## ScPtAg (P4/nmm), neutral V(Ag) defect, 24-atom supercell
HSE12s results
N(E) within ~0.4 eV of EF: 0.454 states/eV per atom

## V6RhSi (Pm-3), As substituting for Si, 1 in 4
HSE06 results
N(E) within ~0.4 eV of EF: 0.755 states/eV per atom

## Zr6InAl (Pm-3), neutral In vacancy, 32-atom cell
PBEsol results
N(E) within ~0.4 eV of EF: 1.144 states/eV per atom

## La3PbC (R-3m), Bi substituting for Pb, 1 in 7
r2SCAN+SOC results
N(E) within ~0.4 eV of EF: 0.552 states/eV per atom

## Y10In3Te3 (P-62m)
AM05 results
N(E) within ~0.4 eV of EF: 0.834 states/eV per atom

## rock-salt CdTe
SCAN results
N(E) within ~0.4 eV of EF: 0.473 states/eV per atom

## Ga4AlN2AsP2 (Pm)
HSE06 results
N(E) within ~0.4 eV of EF: 0.041 states/eV per atom

## MgNi3 (P-4m2), neutral V(Ni) defect (16-fold site), 24-atom supercell
HSE06 results
N(E) within ~0.4 eV of EF: 0.613 states/eV per atom